First-principles data

Crystal  Symmetry  Method  Remark  Volume [Å³/atom]
Cr1 S2 Sr1  P4/nmm, No. 129  r2SCAN  -  22.9
Co2 K1 S2  I4/mmm, No. 139  PBEsol  doubtful: it relaxed to a cell whose proportions differ from the given one's by over 8%  16.7